## Ga2SiTe (I-42d, no. 122)
HSE06 results
average volume per atom: 25.9 A^3/atom

## V5W3Pd4 (I4mm)
PBEsol results
average volume per atom: 14.2 A^3/atom

## NiPd3Cu8Si4 (nickel palladium copper silicide) (Immm, no. 71)
PBEsol results
average volume per atom: 12.1 A^3/atom

## intermetallic Ba2SrAg (Pnma, no. 62)
PBEsol results
average volume per atom: 43.8 A^3/atom

## intermetallic Sc5RhGa4 (P4/mmm, no. 123)
r2SCAN results
average volume per atom: 18.2 A^3/atom

## Cs2Mg2Zn6As5P (Fmm2)
SevenNet-l3i5 (machine-learned potential) results
average volume per atom: 24.7 A^3/atom

## Zr2MoSi2 (P4/mbm)
PBEsol results
average volume per atom: 16.7 A^3/atom

## InBiS (C2/m)
rVV10 results
average volume per atom: 30.6 A^3/atom